DFT results

HCOOH_ads on iridium (211)
functional: rev-vdW-DF2
shortest bond from adsorbate O to surface Ir: 2.12 Å
longest O-C bond length within the adsorbate: 1.30 Å
C-H bond length within the adsorbate: 1.10 Å
O-H bond length within the adsorbate: 1.02 Å